Simulation summary

Q: What does r2SCAN ΔSCF on r2SCAN+rVV10 geometries give for a C atom (bonded to 3 H and C; one of 2 alike) of intact adsorbed acetylacetone (enol) on amorphous SiO2 after drying, with 1.4 free OH/nm² and exposed, strained Si centers (surface coverage 0.69 nm⁻²) (remark: not checked against measurements; one small patch, and a learned potential made the glass; the surface is metastable, as it has a lower form; at best metastable, as a reacted form is lower)?
A: The C 1s XPS chemical shift vs. C bonded to 3 H and one C (1.50 Å bond to its heavy neighbor) in gaseous acetylacetone is 0.45 eV, the initial-state part of the C 1s shift (relative to C bonded to 3 H and C in gaseous Hacac, 1.50 Å from its heavy neighbour) is 1.19 eV and the final-state (screening) part of the C 1s shift (relative to C bonded to 3 H and C in gaseous Hacac, 1.50 Å from its heavy neighbour) is -0.74 eV.

Q: What does r2SCAN ΔSCF on r2SCAN+rVV10 geometries give for a C atom (bonded to H and 2 C, and to Ru of the surface; C-C 1.44 Å, C-surface Ru 2.59 Å) of intact adsorbed PhSH on clean Ru(0001) surface (surface coverage 0.99 nm⁻²) (remark: not checked against measurements; at best metastable, as a reacted form is lower)?
A: The core-level C 1s binding-energy shift (relative to C bonded to H and 2 C in gaseous PhSH, 1.39 and 1.40 Å from its heavy neighbours, after adding the adsorbate-free surface's work function) is -0.53 eV, the initial-state part of the C 1s shift (relative to C bonded to H and 2 C in gaseous PhSH, 1.39 and 1.40 Å from its heavy neighbours, after adding the adsorbate-free surface's work function) is 2.44 eV and the final-state (screening) part of the C 1s shift (relative to C bonded to H and 2 C in gaseous PhSH, 1.39 and 1.40 Å from its heavy neighbours, after adding the adsorbate-free surface's work function) is -2.97 eV.